Computed values

| formula | symmetry | case | method | remark | result |
|---|---|---|---|---|---|
| α-Al$_{2}$O$_{3}$ | R$\bar{3}$c | carbon incorporated on the oxygen sublattice next to carbon incorporated on the oxygen sublattice, charge +1, spin 1/2, about C1 symmetry, nucleus: C with 1 C at 1.32 Å and 3 Al at 2.04 to 2.10 Å, part of the defect, 1.32 Å from the atom with the most spin | r2SCAN on HSE06 geometries | - | atomic spin population (Voronoi partitioning) 0.277 electrons |
| HfO2 | Pca21 | Sr on Hf's site next to Sr on Hf's site, charge 0, spin 1, about C1 symmetry, nucleus: Hf with 7 O at 2.02 to 2.27 Å, 4.01 Å from the atom with the most spin | r2SCAN on HSE06 geometries | the electron may be partly the host's own | atomic spin population (Voronoi partitioning) 0.010 electrons |
| β-Ga$_{2}$O$_{3}$ | - | iron incorporated on the gallium sublattice next to indium incorporated on the gallium sublattice, charge +1, spin 2, on the Ga site with 6 O at a mean 2.00 Å and the Ga site with 6 O at a mean 2.00 Å, about C1 symmetry, nucleus: Fe with 6 O at 1.82 to 2.10 Å, part of the defect and with the most spin | DD-PBE0 on HSE06 geometries | the ground state is unsure | atomic spin population (Voronoi partitioning) 3.668 electrons |
| InP | - | oxygen incorporated on the phosphorus sublattice next to silicon incorporated on the indium sublattice, charge +1, spin 1/2, about Cs symmetry, nucleus: In with 4 P at 2.55 to 2.57 Å, 4.16 Å from the atom with the most spin, mean of 2 alike | HSE06 | this charge is never the stable one | atomic spin population (Voronoi partitioning) 0.013 electrons; l = 0 projected spin population in the atom's PAW sphere 0.004 electrons; p contribution to the site's PAW-sphere spin magnetisation 0.008 electrons; d-orbital spin population in the atom's PAW sphere 0.002 electrons |